Simulation summary

| crystal | space group | functional | minimum Gd–O interatomic distance [Å] | minimum Cu–Se interatomic distance [Å] |
|---|---|---|---|---|
| tetragonal GdCuOSe | P4/nmm | r²SCAN | 2.27 | 2.50 |